Formula	Case	Theory	Newly formed Ga–Si bond distance in the final state [Å]
otherwise H-covered Si(001)-2×1	reaction Ga(CH3)2* + H* → GaCH3* + CH4(g) (elimination from an adsorbed fragment; the group's CH3 leaves with the other site's H, and its Ga atom bonds to that site) at the two atoms of one dimer (Si-Ga(CH3)2 and Si-H), 2.36 nm² cell	r²SCAN+rVV10	2.39